crystal	system	method	atomic spin population (Voronoi partitioning) [electrons]
diamond cubic Si	Ti_i center, charge +2, spin 1, about C3v symmetry, nucleus: Si with 4 Si at 2.35 to 2.36 Å, 4.51 Å from the atom with the most spin, mean of 6 alike	PBEsol on HSE06 geometries	0.007
4H-SiC	Mg_Si center, 4H polytype, charge 0, spin 1, on the quasi-cubic site of Si, about Cs symmetry, nucleus: Si with 4 C at 1.85 to 1.89 Å, 1.85 Å from the atom with the most spin, mean of 2 alike	PBEsol on HSE06 geometries	0.008